Al at the Σ11 (332)[1-10] symmetric tilt grain boundary in fcc Cu, 0.83 solute atoms per nm² by r²SCAN (remark: this method missed its lab check) => energy change on moving the solute from its most stable bulk Cu site to the most stable segregation site (negative if bound) -0.12 eV